Within r2SCAN+rVV10, sphalerite-type AlN with Zr occupying 12.5% of the cation sublattice and compensating vacancies occupying 4.17% of it (zero stress, one Al40Zr6N48 special quasirandom structure (SQS)) is found to have a Q_Bader(Al), mean of 2.49 e, a Q_Bader(Zr), mean of 2.31 e and a Q_Bader(N), mean of -2.36 e.
wurtzite Al0.75Sc0.25N with La on 16.7% of the cation sites ((0001) film at 0% biaxial strain, one quasi-random Al28Sc12La8N48 cell) was studied in r2SCAN+rVV10, where its Q_Bader(Al), mean equals 2.48 e, its Q_Bader(La), mean equals 1.80 e, its Q_Bader(Sc), mean equals 1.88 e and its Q_Bader(N), mean equals -2.21 e.
Within r2SCAN+rVV10, Al0.75Sc0.25N in the flat-layer P6_3/mmc-type hexagonal structure (planarity imposed), 16.7% of cation sites occupied by Y (epitaxially strained to the (0001) plane of the wurtzite phase at +2% biaxial strain, single Al28Sc12Y8N48 SQS) is found to have a Q_Bader(Al), mean of 2.50 e, a Q_Bader(Y), mean of 1.95 e, a Q_Bader(Sc), mean of 1.87 e and a Q_Bader(N), mean of -2.25 e.
Within r2SCAN+rVV10, layered hexagonal (held flat) Al0.67Sc0.33N with B on 8.33% of the cation sites (clamped to the wurtzite phase's (0001) plane at +1% biaxial strain, one quasi-random Al28Sc16B4N48 cell) is found to have a Q_Bader(Al), mean of 2.51 e, a Q_Bader(Sc), mean of 1.87 e, a Q_Bader(B), mean of 2.25 e and a Q_Bader(N), mean of -2.27 e.
Within r2SCAN+rVV10, AlN in the flat-layer P6_3/mmc-type hexagonal structure (planarity imposed), 25% of cation sites occupied by Nd (zero stress, one Al36Nd12N48 special quasirandom structure (SQS)) is found to have a Q_Bader(Al), mean of 2.49 e, a Q_Bader(Nd), mean of 1.84 e and a Q_Bader(N), mean of -2.33 e.
Within r2SCAN+rVV10, HfO2 in the orthorhombic Pbcn structure with 6.25% Al on the cation sublattice and 1.56% charge-compensating vacancies on the O sublattice (coherent with the (111) plane of the polar phase at +3% biaxial strain, in its own most stable orientation, one SQS supercell (Hf30Al2O63)) is found to have a Q_Bader(Al), mean of 2.59 e, a Q_Bader(Hf), mean of 2.73 e and a Q_Bader(O), mean of -1.39 e.
wurtzite AlN alloyed with Sb at 8.33% of the cation sites (zero stress, one Al44Sb4N48 special quasirandom structure (SQS)) was studied in r2SCAN+rVV10, where its Q_Bader(Al), mean equals 2.50 e, its Q_Bader(Sb), mean equals 1.48 e and its Q_Bader(N), mean equals -2.41 e.
Within r2SCAN+rVV10, wurtzite-type AlN containing Si at 12.5% of cation sites and charge-balancing cation vacancies at 4.17% of cation sites (zero stress, one Al40Si6N48 special quasirandom structure (SQS)) is found to have a Q_Bader(Al), mean of 2.50 e, a Q_Bader(Si), mean of 3.15 e and a Q_Bader(N), mean of -2.48 e.